Relaxed structures from a DFT study of interstitial F at the As core of the perfect 60° dislocation in GaAs (F-43m)

They can include metastable forms and reference structures, such as a clean host or a free molecule. Learned potentials proposed many of the starting structures, and made any amorphous part.

The defect in the dipole's cell (As288FGa288, charge +1), relaxed in r2SCAN:
577
Lattice="18.9511 -19.7375 -0.8986 22.6495 19.7375 0.508 0 0 16.0337" pbc="T T T"
As 24.819 -0.429 -0.213
As 23.016 -3.703 0.026
Ga 18.347 -2.873 0.013
Ga 25.321 -2.864 0.026
Ga 23.182 -6.166 0.149
As 16.107 -3.741 0.108
Ga 11.62 -3.105 0.093
As 20.646 -16.856 0.209
Ga 23.019 -16.013 0.211
As 23.188 -13.549 0.238
As 25.606 -10.261 0.237
Ga 20.929 -9.449 0.224
As 20.876 -6.989 0.167
As 27.958 -6.905 0.215
Ga 16.276 -6.19 0.222
As 30.338 -3.426 0.196
Ga 16.126 -16.043 0.264
As 16.281 -13.591 0.321
Ga 18.581 -12.741 0.264
Ga 25.548 -12.749 0.261
As 18.627 -10.285 0.265
Ga 27.949 -9.42 0.28
Ga 30.301 -5.98 0.279
Ga 14.081 -9.511 0.383
As 14.034 -7.091 0.386
As 11.789 -10.295 0.505
Ga 32.88 -2.734 0.496
Ga 9.487 -6.341 0.597
As 7.173 -7.032 0.707
As 9.451 -3.927 0.702
As 40.437 -0.437 0.661
As 33.507 -0.315 0.736
Ga 35.918 0.444 0.691
As 36.463 2.867 0.834
Ga 5.186 -2.838 0.872
Ga 1.206 0.445 1.05
Ga 32.137 3.968 1.005
Ga 34.444 7.036 0.956
As 5.807 -0.424 1.055
As 8.841 2.823 1.145
As 29.901 3.111 1.143
As 32.131 6.356 1.056
Ga 8.278 0.411 1.172
Ga 27.564 7.08 1.238
Ga 29.821 10.289 1.154
F 11.58 0.508 1.286
Ga 11.343 3.599 1.289
As 11.301 6.104 1.251
Ga 13.659 6.959 1.341
As 13.662 9.472 1.283
As 27.528 9.503 1.251
Ga 25.337 13.594 1.335
Ga 25.444 3.747 1.417
As 18.407 6.165 1.418
As 25.315 6.193 1.354
Ga 20.714 6.99 1.409
As 20.672 9.451 1.379
Ga 16.009 10.288 1.355
Ga 22.977 10.285 1.35
As 23.033 12.743 1.377
As 16.068 12.772 1.357
Ga 18.43 13.563 1.398
As 25.517 16.05 1.414
As 16.254 2.86 1.483
As 23.209 2.866 1.514
Ga 18.562 3.701 1.507
As 18.628 16.026 1.457
Ga 21.002 16.865 1.464
As 14.443 -0.521 1.584
Ga 16.671 0.416 1.701
Ga 23.617 0.428 1.749
As 21.361 -0.434 1.777
As 28.269 -0.352 1.785
As 19.52 -3.713 2.036
Ga 21.795 -2.874 1.999
As 26.603 -3.648 2.074
Ga 14.928 -2.919 2.09
Ga 28.949 -2.763 2.129
Ga 30.267 0.906 2.07
Ga 19.537 -16.02 2.22
Ga 22.039 -12.727 2.243
As 22.094 -10.263 2.231
Ga 24.423 -9.444 2.233
As 17.423 -7.009 2.228
As 24.389 -6.969 2.17
Ga 19.701 -6.167 2.162
Ga 26.715 -6.126 2.196
As 12.701 -3.764 2.232
As 17.205 -16.888 2.254
As 19.712 -13.562 2.26
Ga 15.186 -12.744 2.339
As 29.115 -10.289 2.308
Ga 17.487 -9.457 2.271
As 31.478 -6.873 2.315
As 15.21 -10.312 2.368
Ga 12.853 -6.208 2.35
Ga 10.64 -9.506 2.522
Ga 33.857 -6.114 2.458
As 34.019 -3.631 2.507
As 10.613 -7.097 2.578
Ga 36.457 -2.86 2.568
Ga 6.081 -6.204 2.743
As 36.978 -0.431 2.684
Ga 39.361 0.418 2.674
As 6.177 -3.77 2.844
Ga 8.474 -3.072 2.805
Ga 32.572 0.731 2.782
Ga 12.656 0.431 2.885
Ga 35.463 3.786 2.857
As 35.541 6.208 2.937
As 2.308 -0.413 3.034
As 33.172 3.086 2.977
Ga 4.698 0.439 3.056
As 5.211 2.873 3.105
Ga 30.997 7.121 3.081
As 30.968 9.526 3.136
As 9.098 -0.729 3.162
Ga 7.646 3.648 3.153
Ga 28.76 3.908 3.164
As 7.758 6.135 3.173
As 28.719 6.316 3.224
As 12.623 2.854 3.297
Ga 10.132 6.93 3.257
As 24.115 9.46 3.346
Ga 12.489 10.337 3.269
Ga 26.397 10.308 3.273
As 26.433 12.746 3.32
As 26.596 2.919 3.427
As 14.877 6.137 3.368
As 21.881 6.164 3.417
Ga 17.206 6.977 3.409
Ga 24.16 7.01 3.362
As 17.181 9.453 3.367
Ga 19.511 10.269 3.383
As 19.576 12.734 3.398
Ga 21.906 13.567 3.392
Ga 24.443 16.894 3.434
As 19.759 2.862 3.536
Ga 14.996 3.651 3.451
Ga 22.034 3.707 3.502
As 22.108 16.025 3.455
Ga 20.139 0.413 3.735
Ga 27.04 0.504 3.736
As 17.873 -0.435 3.756
As 24.819 -0.426 3.796
As 23.013 -3.7 4.032
Ga 18.312 -2.873 4.003
Ga 25.319 -2.861 4.033
As 16.074 -3.744 4.123
As 20.65 -16.857 4.214
Ga 23.025 -16.021 4.214
As 23.19 -13.554 4.246
As 25.607 -10.265 4.248
Ga 20.928 -9.445 4.23
As 20.874 -6.986 4.174
As 27.957 -6.907 4.225
Ga 16.263 -6.181 4.225
Ga 23.18 -6.163 4.156
As 30.337 -3.427 4.204
Ga 16.126 -16.045 4.269
As 16.282 -13.594 4.324
Ga 25.55 -12.755 4.273
Ga 18.58 -12.738 4.268
As 18.627 -10.282 4.269
Ga 27.95 -9.423 4.294
As 14 -7.035 4.34
Ga 30.3 -5.982 4.288
Ga 14.063 -9.466 4.36
Ga 11.698 -3.005 4.351
As 11.224 -0.626 4.443
As 11.782 -10.281 4.503
Ga 32.878 -2.735 4.503
Ga 9.481 -6.351 4.621
As 7.171 -7.04 4.723
As 9.514 -3.964 4.748
As 40.447 -0.439 4.664
As 33.504 -0.315 4.742
Ga 35.915 0.444 4.696
As 36.462 2.866 4.84
Ga 5.182 -2.853 4.878
Ga 1.224 0.443 5.044
Ga 32.138 3.972 5.011
Ga 34.444 7.048 4.957
As 5.73 -0.436 5.084
Ga 8.148 0.351 5.122
As 29.903 3.112 5.149
As 32.131 6.362 5.061
As 8.818 2.76 5.163
Ga 27.562 7.078 5.246
Ga 29.818 10.287 5.165
Ga 11.342 3.476 5.312
As 11.309 6.023 5.278
Ga 13.65 6.936 5.349
As 13.657 9.456 5.292
As 27.526 9.5 5.26
Ga 25.336 13.59 5.342
Ga 25.441 3.746 5.424
As 18.397 6.147 5.424
As 25.313 6.192 5.362
Ga 20.705 6.981 5.416
As 20.668 9.443 5.386
Ga 16.003 10.278 5.363
Ga 22.973 10.281 5.358
As 23.032 12.738 5.385
As 16.066 12.766 5.366
Ga 18.428 13.56 5.405
As 25.515 16.043 5.421
As 16.233 2.81 5.491
As 23.205 2.865 5.52
Ga 18.533 3.677 5.512
As 18.628 16.023 5.464
Ga 21.004 16.864 5.468
As 14.398 -0.611 5.558
Ga 16.6 0.337 5.722
As 21.349 -0.435 5.778
As 28.271 -0.351 5.791
Ga 23.608 0.426 5.754
As 19.507 -3.71 6.032
Ga 21.784 -2.875 6.002
As 26.603 -3.647 6.081
Ga 28.949 -2.763 6.137
Ga 30.269 0.907 6.079
Ga 19.536 -16.019 6.222
Ga 22.036 -12.725 6.246
As 22.093 -10.261 6.236
Ga 24.421 -9.442 6.238
As 17.417 -7.011 6.227
As 24.388 -6.968 6.176
Ga 19.694 -6.163 6.165
Ga 26.714 -6.125 6.203
Ga 14.965 -2.896 6.157
As 17.205 -16.89 6.257
As 19.71 -13.561 6.264
Ga 15.182 -12.737 6.332
As 15.202 -10.302 6.343
As 29.116 -10.309 6.315
Ga 17.483 -9.457 6.275
As 31.476 -6.88 6.322
As 12.785 -3.883 6.337
Ga 12.874 -6.288 6.383
Ga 10.636 -9.528 6.535
Ga 33.854 -6.118 6.465
As 34.016 -3.634 6.513
As 10.614 -7.129 6.593
Ga 36.453 -2.861 6.572
As 36.974 -0.432 6.686
Ga 39.356 0.417 6.671
Ga 6.077 -6.207 6.753
Ga 8.475 -3.085 6.797
Ga 32.574 0.732 6.789
As 6.173 -3.773 6.854
Ga 35.463 3.789 6.862
As 35.539 6.211 6.939
As 33.173 3.087 6.983
As 2.283 -0.413 7.053
Ga 4.66 0.442 7.081
As 5.201 2.869 7.119
Ga 30.994 7.112 7.089
As 30.963 9.513 7.145
As 9.089 -0.727 7.16
Ga 7.643 3.624 7.162
Ga 28.758 3.903 7.171
As 7.758 6.116 7.184
As 28.716 6.31 7.231
As 12.663 2.675 7.334
Ga 10.136 6.9 7.261
Ga 12.486 10.327 7.276
Ga 26.394 10.305 7.281
As 26.429 12.743 7.329
As 26.594 2.916 7.433
Ga 14.974 3.634 7.443
As 14.873 6.122 7.375
As 21.878 6.16 7.424
Ga 17.202 6.966 7.413
Ga 24.157 7.007 7.37
As 17.178 9.444 7.375
As 24.112 9.457 7.354
Ga 19.508 10.264 7.39
As 19.573 12.73 7.405
Ga 21.903 13.564 7.398
Ga 24.439 16.89 7.44
Ga 13.198 0.193 7.479
As 19.755 2.856 7.54
Ga 22.03 3.704 7.508
As 22.104 16.022 7.463
Ga 20.146 0.41 7.748
Ga 27.038 0.501 7.741
As 17.887 -0.45 7.759
As 24.816 -0.427 7.799
As 23.012 -3.702 8.035
Ga 18.344 -2.879 8.029
Ga 25.317 -2.862 8.038
As 16.12 -3.776 8.14
As 20.639 -16.855 8.22
Ga 23.012 -16.009 8.217
Ga 20.925 -9.447 8.236
As 20.872 -6.987 8.177
As 27.956 -6.909 8.23
Ga 16.28 -6.211 8.245
Ga 23.177 -6.164 8.162
As 30.338 -3.428 8.211
Ga 16.125 -16.044 8.272
As 16.279 -13.591 8.322
As 23.183 -13.546 8.251
Ga 25.545 -12.752 8.273
Ga 18.579 -12.741 8.275
As 18.623 -10.285 8.274
As 25.604 -10.263 8.252
Ga 27.95 -9.426 8.295
As 14.034 -7.111 8.349
Ga 30.3 -5.983 8.294
Ga 11.662 -3.071 8.35
Ga 14.08 -9.525 8.369
As 11.786 -10.301 8.513
Ga 32.879 -2.734 8.511
As 11.19 -0.694 8.465
Ga 9.473 -6.386 8.627
As 7.161 -7.058 8.731
As 40.42 -0.438 8.67
As 33.508 -0.315 8.749
Ga 35.92 0.445 8.704
As 9.481 -4.001 8.752
As 36.462 2.868 8.846
Ga 5.172 -2.858 8.881
Ga 1.18 0.449 9.046
Ga 32.137 3.965 9.019
Ga 34.443 7.032 8.967
As 5.716 -0.441 9.098
Ga 8.148 0.334 9.13
As 32.129 6.352 9.069
As 8.819 2.744 9.18
As 29.901 3.106 9.156
Ga 29.811 10.27 9.172
Ga 11.354 3.434 9.289
As 11.315 5.994 9.284
Ga 27.559 7.071 9.253
As 13.655 9.447 9.3
As 27.52 9.491 9.268
Ga 25.33 13.585 9.349
Ga 25.441 3.743 9.431
As 18.399 6.149 9.432
As 25.31 6.188 9.369
Ga 13.648 6.925 9.353
Ga 20.706 6.981 9.424
As 20.666 9.442 9.394
Ga 16.001 10.273 9.369
Ga 22.971 10.279 9.365
As 23.027 12.736 9.392
As 16.063 12.761 9.373
Ga 18.423 13.557 9.411
As 25.506 16.039 9.429
As 16.24 2.825 9.494
As 23.206 2.862 9.526
Ga 18.546 3.682 9.52
As 18.62 16.021 9.47
Ga 20.992 16.862 9.472
As 14.417 -0.554 9.68
Ga 16.666 0.373 9.722
As 21.362 -0.439 9.787
As 28.269 -0.354 9.798
Ga 23.617 0.425 9.763
As 19.531 -3.717 10.049
Ga 21.803 -2.878 10.016
As 26.601 -3.647 10.086
Ga 14.963 -2.94 10.121
Ga 28.948 -2.765 10.143
Ga 30.269 0.901 10.084
Ga 19.532 -16.02 10.234
As 22.089 -10.261 10.244
Ga 24.418 -9.443 10.244
As 17.432 -7.024 10.246
As 24.386 -6.968 10.182
Ga 19.706 -6.171 10.178
Ga 26.712 -6.125 10.207
As 17.2 -16.884 10.268
As 19.707 -13.562 10.274
Ga 15.189 -12.759 10.345
Ga 22.033 -12.725 10.256
As 29.115 -10.307 10.316
Ga 17.491 -9.47 10.289
As 31.476 -6.879 10.329
As 12.807 -3.972 10.28
As 15.215 -10.332 10.359
Ga 12.894 -6.374 10.367
Ga 10.637 -9.549 10.543
Ga 33.855 -6.117 10.472
As 34.017 -3.633 10.522
As 10.614 -7.151 10.599
Ga 36.455 -2.86 10.583
As 36.975 -0.43 10.699
Ga 39.357 0.42 10.689
Ga 6.069 -6.224 10.758
Ga 8.458 -3.135 10.801
Ga 32.573 0.729 10.797
As 6.153 -3.788 10.861
Ga 35.463 3.783 10.872
As 2.239 -0.411 11.045
Ga 4.59 0.462 11.05
As 33.171 3.083 10.992
As 35.54 6.203 10.951
As 5.188 2.878 11.117
Ga 30.992 7.101 11.097
As 9.003 -0.759 11.228
Ga 7.632 3.642 11.159
Ga 28.758 3.897 11.179
As 7.751 6.128 11.184
As 28.714 6.303 11.239
As 30.961 9.501 11.152
Ga 10.131 6.903 11.252
Ga 12.486 10.329 11.28
Ga 26.39 10.299 11.288
As 26.421 12.736 11.337
As 12.658 2.711 11.38
As 26.593 2.913 11.441
As 14.874 6.124 11.384
As 21.879 6.161 11.432
Ga 17.207 6.968 11.423
Ga 24.158 7.005 11.378
As 17.177 9.445 11.383
As 24.109 9.454 11.361
Ga 19.507 10.263 11.398
As 19.569 12.729 11.413
Ga 21.897 13.562 11.405
Ga 24.416 16.889 11.438
As 19.764 2.86 11.548
Ga 15.001 3.641 11.463
Ga 22.038 3.706 11.516
As 22.088 16.02 11.467
Ga 13.32 0.321 11.658
As 17.903 -0.445 11.767
As 24.82 -0.43 11.81
Ga 20.164 0.415 11.752
Ga 27.04 0.499 11.751
Ga 18.358 -2.877 12.032
As 16.124 -3.759 12.129
As 23.019 -3.704 12.05
Ga 25.323 -2.864 12.05
As 20.641 -16.855 12.231
Ga 23.013 -16.014 12.229
Ga 20.928 -9.449 12.249
As 20.877 -6.989 12.192
As 27.955 -6.904 12.234
Ga 16.283 -6.208 12.249
Ga 23.182 -6.166 12.173
As 30.337 -3.426 12.219
Ga 16.125 -16.043 12.289
As 16.279 -13.592 12.344
As 23.184 -13.549 12.26
Ga 18.58 -12.744 12.289
Ga 25.543 -12.748 12.28
As 18.626 -10.289 12.291
As 25.603 -10.26 12.258
Ga 27.947 -9.417 12.295
Ga 30.3 -5.981 12.301
Ga 11.702 -3.35 12.317
As 11.278 -0.951 12.282
Ga 14.089 -9.548 12.379
As 14.049 -7.137 12.354
As 11.788 -10.304 12.526
Ga 32.879 -2.734 12.52
Ga 9.463 -6.431 12.637
As 7.147 -7.078 12.737
As 40.433 -0.436 12.687
Ga 35.917 0.444 12.716
As 9.452 -4.045 12.763
As 33.505 -0.315 12.76
Ga 5.137 -2.856 12.87
As 36.462 2.866 12.858
Ga 32.136 3.963 13.029
Ga 34.443 7.029 12.978
As 5.615 -0.42 13.056
Ga 1.202 0.447 13.074
Ga 7.971 0.391 13.104
As 32.129 6.351 13.079
As 8.788 2.76 13.174
As 29.9 3.106 13.167
Ga 29.806 10.253 13.178
Ga 11.341 3.498 13.318
As 11.303 6.034 13.288
Ga 27.557 7.064 13.261
As 13.656 9.457 13.306
As 27.513 9.483 13.277
Ga 25.441 3.741 13.44
As 18.407 6.16 13.442
As 25.308 6.184 13.378
Ga 13.653 6.938 13.362
Ga 20.714 6.987 13.432
As 20.669 9.447 13.402
Ga 16.004 10.279 13.378
Ga 22.973 10.28 13.373
As 23.023 12.737 13.4
As 16.065 12.766 13.381
Ga 18.427 13.56 13.421
Ga 25.324 13.586 13.355
As 25.481 16.042 13.428
As 16.263 2.843 13.51
As 23.206 2.861 13.537
Ga 18.567 3.696 13.529
As 18.625 16.024 13.481
Ga 20.999 16.865 13.488
As 14.461 -0.493 13.749
Ga 16.715 0.397 13.737
As 21.363 -0.437 13.798
As 28.27 -0.354 13.809
Ga 23.619 0.424 13.772
Ga 21.8 -2.877 14.025
As 19.525 -3.713 14.062
As 26.605 -3.649 14.098
Ga 14.98 -2.917 14.107
Ga 30.268 0.903 14.097
Ga 19.536 -16.021 14.247
As 24.389 -6.969 14.194
Ga 19.704 -6.169 14.189
Ga 26.715 -6.127 14.218
Ga 28.95 -2.765 14.154
As 17.203 -16.887 14.28
As 19.71 -13.563 14.286
Ga 22.037 -12.727 14.267
As 22.094 -10.263 14.255
As 29.111 -10.281 14.319
Ga 17.487 -9.465 14.3
Ga 24.422 -9.443 14.255
As 17.427 -7.016 14.256
As 31.477 -6.873 14.337
As 12.87 -4.037 14.292
Ga 15.186 -12.746 14.365
As 15.208 -10.314 14.391
Ga 12.923 -6.431 14.389
Ga 33.857 -6.114 14.481
As 34.018 -3.631 14.531
Ga 10.636 -9.547 14.557
As 10.622 -7.147 14.611
Ga 36.456 -2.86 14.593
As 36.976 -0.43 14.709
Ga 39.358 0.419 14.701
Ga 6.054 -6.236 14.761
Ga 8.369 -3.129 14.776
As 11.168 -0.886 14.798
Ga 32.573 0.73 14.809
As 6.091 -3.802 14.852
Ga 35.463 3.785 14.883
As 33.172 3.085 15.003
As 35.541 6.206 14.963
As 8.804 -0.712 15.088
As 2.283 -0.41 15.075
Ga 4.658 0.452 15.118
As 5.195 2.88 15.132
Ga 30.993 7.104 15.108
Ga 7.628 3.65 15.171
Ga 28.758 3.9 15.189
As 7.751 6.137 15.192
As 28.714 6.307 15.249
As 30.961 9.506 15.163
Ga 10.121 6.944 15.259
Ga 12.489 10.337 15.289
Ga 26.387 10.295 15.297
As 26.41 12.73 15.343
As 12.662 2.838 15.377
As 14.887 6.157 15.392
As 21.881 6.163 15.443
Ga 17.219 6.986 15.432
Ga 24.159 7.005 15.387
As 17.184 9.459 15.392
As 24.108 9.453 15.371
Ga 19.515 10.273 15.408
As 19.576 12.737 15.423
Ga 21.905 13.568 15.417
As 26.593 2.915 15.452
Ga 15.02 3.682 15.466
Ga 22.041 3.708 15.527
As 22.103 16.026 15.482
Ga 24.436 16.894 15.462
As 19.767 2.864 15.562
Ga 13.107 0.428 15.652
As 17.908 -0.435 15.789
Ga 20.168 0.419 15.765
Ga 27.039 0.5 15.761
